| formula | space group | theory | mean Bader charge (Gd) [e] | mean Bader charge (Hf) [e] | mean Bader charge (O) [e] |
|---|---|---|---|---|---|
| Gd4Hf3O12 | P-1 | DFT-r2SCAN | 2.15 | 2.70 | -1.39 |